DFT results

We ran HISS on MnRu₄Pb₃ (space group I4/mmm) ((001) biaxial strain, ε = +1.6%) and found that its magnetization M is 0.00 Bohr magnetons per atom.
We ran HSE on Cr₃NbHf₂N₆ (space group P3m1) (under 10 GPa) and found that its magnetization M is 0.62 Bohr magnetons per atom.
When FeSi-type manganese monosilicide is calculated with r²SCAN, the magnetization M is 1.01 Bohr magnetons per atom. Measurements on it find a saturation moment per atom of 0.2 μB (magnetization measurement).
We ran r2SCAN+D3(BJ) on Cu₂MoCl₆ (space group R3) and found that its magnetization M is 0.22 Bohr magnetons per atom.
When Ru₂FeAl (space group Fm3̄m) ((110) biaxial strain, ε = +1.6%) is calculated with HSE (remark: not the ground state), the magnetization M is 0.81 Bohr magnetons per atom.
When Co₃Au₃In₂ (space group Pm) is calculated with r²SCAN, the magnetization M is 0.00 Bohr magnetons per atom.
We ran WC on FePd₂Ni (space group P2/m) (under 4 GPa) and found that its magnetization M is 1.09 Bohr magnetons per atom.
We ran GGA-PBEsol on Mn₂CoSi₃ (space group Cmmm) (remark: not the ground state) and found that its magnetization M is 0.66 Bohr magnetons per atom.
When LiMgFeO₃ (space group Imm2) (under uniaxial strain of -0.75% in the [001] direction) is calculated with r²SCAN, the magnetization M is 0.00 Bohr magnetons per atom.
We ran r²SCAN on UFeGa₅ (space group P4/mmm) (remark: doubtful: the run may have ended in a false, metastable or unconverged electronic or spin state) and found that its magnetization M is 0.16 Bohr magnetons per atom.
When LaCrH₆ (space group R3̄m) is calculated with HSE (remark: not the ground state), the magnetization M is 0.38 Bohr magnetons per atom.
When Y3FeMg5 (space group P-62m) (on the lattice of Y3FeIn5) is calculated with HISS, the magnetization M is 0.31 Bohr magnetons per atom.
When Fe₄CoNi₃ (space group P4mm) ((100) biaxial strain, ε = +3%) is calculated with GGA-PBEsol (remark: doubtful), the magnetization M is 1.69 Bohr magnetons per atom.
When WCr₂PtC (space group P4/mmm) is calculated with LDA, the magnetization M is 0.00 Bohr magnetons per atom.
When MnFe3B4 (space group C2/m) is calculated with HSE, the magnetization M is 1.22 Bohr magnetons per atom.
We ran LDA on RbVBr₃ (space group P6₃/mmc) (under uniaxial strain of -0.75% in the [11̄00] direction) and found that its magnetization M is 0.60 Bohr magnetons per atom.